DFT results

1. Pb5CdSe6 (lead cadmium selenide) (No. 12), (010)-oriented surface, 12.8 Å thick film: DFT (PBEsol) surface energy 0.39 J m-2